DFT results

We ran r²SCAN on Sc₂TiN₃ [Immm, No. 71] and found that its λ_e-ph is 0.397 and its electron mean free path at room temperature is 7.989 nm.
When TaNbCN [Imm2] (on the lattice of TaMoCN) is calculated with r²SCAN, the λ_e-ph is 0.823 and the electron mean free path at room temperature is 2.953 nm.
When TiRhPdCu [Pmmm, No. 47] is calculated with r²SCAN, the λ_e-ph is 0.097 and the electron mean free path at room temperature is 26.72 nm.
When Ti₃NbC₂N₂ [Cmmm, No. 65] is calculated with r²SCAN, the λ_e-ph is 0.715 and the electron mean free path at room temperature is 3.957 nm.